[dielectric-dependent range-separated hybrid r2SCAN] interstitial aluminum within the layer of free-standing single-layer 2H-MoSe2 (remark: the same atoms are lower as another defect; its charges may be different centres; such values missed their lab check): trap level E_t − E_v (+1/0) = 0.68 eV, trap depth E_c − E_t (+1/0) = 1.76 eV, vacuum-aligned ε(+1/0) = -5.31 eV, trap level E_t − E_v (0/-1) = 1.31 eV, trap depth E_c − E_t (0/-1) = 1.13 eV, vacuum-aligned ε(0/-1) = -4.68 eV
[DFT-HSE06] diamond-cubic Ge in Fd-3m, Pd on Ge's site, net spin 1 μB at charge +1 and 0 μB at charge 0 (remark: the spin is unsure): trap level E_t − E_v (+1/0) = 0.03 eV, trap depth E_c − E_t (+1/0) = 0.76 eV
[DD-r2SCAN] cubic BAs in F-43m, Bi on B's site, net spin 0 μB at charge +2 and 1 μB at charge +1: trap level E_t − E_v (+2/+1) = 0.58 eV, trap depth E_c − E_t (+2/+1) = 1.30 eV
[DFT-HSE06] ordered Ge0.25Si0.75 in P-4m2, Mg_Si, an ordered alloy, on the 2g site with 2 Si + 2 Ge neighbours at a mean 2.38 Å (remark: may be too deep; a charge may not be stable; this method missed its lab check): trap level E_t − E_v (-1/-2) = 0.66 eV, trap depth E_c − E_t (-1/-2) = 0.25 eV